- LiTlS in P4/nmm, #129: HSE06 theoretical energy band gap 1.51 eV
- PbIn2I8 in C2/m: r²SCAN+rVV10 mean Bader atomic volume of lead 26.9 Å³, mean Bader atomic volume of indium 21.6 Å³, mean Bader atomic volume of iodine 51.3 Å³
- Sc4ZrSb5 in Immm: r²SCAN+rVV10 nearest-neighbour Sc–Sb distance 2.92 Å, nearest-neighbour Zr–Sb distance 2.92 Å
- Sr2In3Bi3 in Pmmm, #47: r²SCAN+rVV10 ρλ along the worst axis 26.4 ×10⁻¹⁶ Ω m²
- Sr2GaSiP in P21/m: r²SCAN+rVV10 4s orbital population per Ga atom (occupied states) 1.1, centroid of the occupied Ga 4s PDOS (E_VBM = 0) -7.23 eV, 4p orbital population per Ga atom (occupied states) 2.2, 3p orbital population per Si atom (occupied states) 3.5, centroid of the occupied Si 3p PDOS (E_VBM = 0) -1.72 eV, 3p orbital population per P atom (occupied states) 4.6
- Cr2NiB2 in P4/mbm, #127: r2SCAN ρλ along the worst axis 18.0 ×10⁻¹⁶ Ω m²
- Ba7Al4Sb9 in Pmmn, #59: r²SCAN+rVV10 density of states at the Fermi energy 0.026 per eV per atom
- Mg5AgAu2In2 in P4/mbm: r2SCAN interband imaginary permittivity ε″ at 3 eV 4.4, interband imaginary permittivity ε″ at 5 eV 1.7
- La2PdSn2 in C2/m, #12: r2SCAN nearest-neighbour Pd–Sn distance 2.74 Å, nearest-neighbour La–Sn distance 3.30 Å
- Hf5TiN6 in C2/m, #12: r2SCAN C44 204 GPa, C55 197 GPa, C66 164 GPa, C15 -48.2 GPa, C25 42.6 GPa, C35 0.7 GPa
- LaTaN2 in R-3m: HSE06 theoretical band gap with SOC 0.00 eV
- Ag5Se2S in Imm2, #44: r2SCAN average volume per atom 21.9 Å^3/atom